GaN(0001) with 0.75 ML OH and 0.25 ML H$_2$O on the top-layer Ga atoms, band of the rock of OH2 bonded to Ga (3 modes per cell), 1.0 nm² supercell | r2SCAN+rVV10 (remark: the slab has an unscreened polarization field) | intensity-weighted harmonic frequency ΣI_iω_i/ΣI_i: 1154 1/cm | harmonic freq. (deuterated, H → D): 834 1/cm
Si(001)-2×1 with all other surface sites capped by H, band of the antisymmetric Ge-H stretch of GeH3 bonded to Ge (2 modes per cell) at the reacting site before the step GeH3* → GeH* + H2(g) (at the two atoms of one dimer (Ge-GeH3 and Ge-H)), 2.4 nm² supercell | PBEsol | intensity-weighted harmonic frequency ΣI_iω_i/ΣI_i: 2090 1/cm
alpha-Al2O3 (space group R-3c), Hf on Al's site next to interstitial H, charge -1, C1 but nearly C3 symmetry, local vibrational mode: the 2nd highest of 3 | PBEsol at r2SCAN's lattice | harm. freq.: 1142 1/cm
SiO$_2$(101) (α-cristobalite, 4.9 NH$_2$/nm²), band of the Si-N stretch of NH2 bonded to Si (mixed with the motion of the slab's own bonds; rock of NH2 bonded to Si; 2 modes per cell) at the reacting site before the step N-H* + HfCl4 → N-HfCl3* + HCl, 1.6 nm² supercell | r2SCAN+rVV10 (remark: such values missed their lab check in r2SCAN+rVV10; one of several forms of this termination) | intensity-weighted harmonic frequency ΣI_iω_i/ΣI_i: 895 1/cm | harmonic freq. (deuterated, H → D): 852 1/cm
β-Si3N4(0001) with 6.0 NH2 and 6.0 NH per nm², band of the N-H stretch of hydrogen-bonded NH2 bonded to two Si (the lower in wavenumber of 2 such; one mode per cell) at the reacting site before the step N-MoF5* + NH3 → N-MoF4(NH2)* + HF (earlier: MoF6 binds at N-H and loses F as HF; one surface proton had also moved), 1.5 nm² cell | PBEsol (remark: such values missed their lab check in r2SCAN+rVV10) | harm. freq.: 2591 1/cm
α-germanium, H interstitial neighboring a substitutional B dopant, at the measured lattice, charge 0, C3v symmetry, local vibrational mode: the 2nd highest of 4, 2-fold degenerate | HSE06 | harmonic vibrational frequency (64-site supercell, single k-point): 611 1/cm
monoclinic HfO2 (space group P21/c), Si on Hf's site next to Si on Hf's site, charge -2, C1 symmetry, local vibrational mode: the 2nd highest of 2, mainly a stretch of O-Si | HSE06 at r2SCAN's lattice (remark: its lab check passed, but had no case like this; may lie within the host's longitudinal optical band) | harm. freq.: 867 1/cm
gaseous CoF3⁺, sextet, cation of: cobalt trifluoride | ωB97X-D3(BJ) (remark: a ground state's spin is unsure) | harmonic vibrational frequency of mode 1 of 6 (ascending order): 66 1/cm | harmonic vibrational frequency of mode 2 of 6 (ascending order): 158 1/cm | harmonic vibrational frequency of mode 3 of 6 (ascending order): 164 1/cm | harmonic vibrational frequency of mode 4 of 6 (ascending order): 696 1/cm | harmonic vibrational frequency of mode 5 of 6 (ascending order): 767 1/cm | harmonic vibrational frequency of mode 6 of 6 (ascending order): 768 1/cm
Si$_{0.5}$Ge$_{0.5}$(100)-(2×1):H (one H bonded to each dimer atom), band of the antisymmetric N-C stretch of CH3 bonded to N (mixed with the skeletal bend at Hf bonded to three N and Si; rock of CH3 bonded to N; 3 modes per cell) at the reacting site after the step Si-H* + Hf(NMe2)4 → Si-Hf(NMe2)3* + HNMe2, 1.2 nm² supercell | PBEsol (remark: one random arrangement of the alloy; the product may have lower forms) | intensity-weighted harmonic frequency ΣI_iω_i/ΣI_i: 1181 1/cm
4H-carborundum, C antisite on the Si site, 4H polytype, charge 0, C3v symmetry, local vibrational mode: the 3rd highest of 3, mainly a stretch of C-C, in a phonon gap | PBEsol at r2SCAN's lattice (remark: its lab check passed, but had no case like this) | harm. freq.: 699 1/cm
bixbyite In2O3 (space group Ia-3), interstitial O, charge +1, C1 symmetry, local vibrational mode: the only one, mainly a stretch of O-O | r2SCAN (remark: its lab check passed, but had no case like this) | harm. freq.: 1045 1/cm | harmonic vibrational frequency with ¹⁸O substituted for ¹⁶O at the defect O atom: 1016 1/cm | harmonic wavenumber after ¹⁶O → ¹⁸O isotope substitution at an O site 1.36 Å from the defect O atom: 1016 1/cm
indium gallium zinc oxide (space group P2/m, #10), O self-interstitial neighboring Al replacing Ga, Ga and Zn ordered in rows, charge 0, Cs symmetry, local vibrational mode: the 2nd highest of 2, shared by the defect's O and Al | HSE06 at r2SCAN's lattice (remark: its lab check passed, but had no case like this; may lie within the host's longitudinal optical band) | harm. freq.: 705 1/cm